r2SCAN predicts that a (331)-oriented surface of cubic Sr$_2$RhH$_6$ (Fm$\bar{3}$m) has a surface energy of 0.68 J/m2.

r2SCAN+rVV10 predicts that the (021) surface of Ca6Bi2S3 (C2/m) has a surface energy of 0.57 J/m2.

r2SCAN+rVV10 gives a (10$\bar{1}$4)-oriented surface of rhombohedral Dy$_2$Mg$_2$NiCuBi$_4$ (R3m) (spin-paired calculation) a surface energy of 1.02 J/m2.

r2SCAN gives the (001) surface of PtZn3 (Cm) a surface energy of 1.32 J/m2.

r2SCAN predicts that a (110)-oriented surface of tetragonal SrPtGe$_2$Si$_2$O$_{10}$ (P$\bar{4}$2$_1$c) (remark: may be polar) has a surface energy of 1.38 J/m2.

r2SCAN gives a (01$\bar{1}$2)-oriented surface of rhombohedral Ce$_2$Os$_3$Si (R$\bar{3}$m) a surface energy of 1.60 J/m2.

r2SCAN gives a (100)-oriented surface of orthorhombic SrO$_3$ (Aea2) a surface energy of 0.55 J/m2.

r2SCAN gives the (110) surface of B5C2N5 (Cm) a surface energy of 1.13 J/m2.

r2SCAN predicts that a (102)-oriented surface of orthorhombic La$_{15}$TcO$_{16}$Se$_4$S$_8$ (Pmm2) (remark: may be polar) has a surface energy of 0.77 J/m2.

r2SCAN gives the (110) surface of Be2GaSi2N5 (Cc) (remark: may be polar) a surface energy of 2.10 J/m2.

r2SCAN gives a (100)-oriented surface of orthorhombic Ag$_3$SBr (Cmcm) a surface energy of 0.12 J/m2.

r2SCAN+rVV10 predicts that a (11$\bar{1}$)-oriented surface of triclinic Ag$_7$Hg$_4$AlSn$_3$TcTe$_8$Se$_8$ (P1) has a surface energy of 0.38 J/m2.

r2SCAN predicts that a (10$\bar{1}$1)-oriented surface of trigonal GaRe$_2$O$_6$ (P$\bar{3}$1m) has a surface energy of 0.81 J/m2.

r2SCAN+rVV10 gives a (0001)-oriented surface of trigonal PdTe$_3$ (P$\bar{3}$m1) a surface energy of 0.37 J/m2.

r2SCAN predicts that the (112) surface of InGaO3 (Pna21) has a surface energy of 1.28 J/m2.

r2SCAN gives the (211) surface of MoCd7As16 (I222) (remark: may be polar) a surface energy of 0.43 J/m2.

r2SCAN predicts that a (21$\bar{3}$0)-oriented surface of hexagonal ordered BeSe$_{0.75}$S$_{0.25}$ (P6$_3$mc) has a surface energy of 0.53 J/m2.

r2SCAN predicts that the (001) surface of Hf2OsTl (P4/mmm) has a surface energy of 1.37 J/m2.

r2SCAN gives the (11-23) surface of GaBO3 (P6322) a surface energy of 1.09 J/m2.

r2SCAN predicts that a (104)-oriented surface of tetragonal Cu$_3$Ga$_2$Al$_2$ (P4/mmm) has a surface energy of 0.92 J/m2.

r2SCAN predicts that a (130)-oriented surface of monoclinic MoAlSi (C2) has a surface energy of 2.20 J/m2.

r2SCAN predicts that a (0001)-oriented surface of trigonal Zr$_3$Nb$_8$C$_7$ (P$\bar{3}$m1) has a surface energy of 2.59 J/m2.

r2SCAN predicts that a (10$\bar{1}$)-oriented surface of monoclinic Na$_2$Zr$_7$N$_{10}$ (P2$_1$/m) has a surface energy of 1.12 J/m2.

r2SCAN predicts that a (20$\bar{2}$3)-oriented surface of hexagonal WAlC$_2$ (P6$_3$/mmc) has a surface energy of 1.76 J/m2.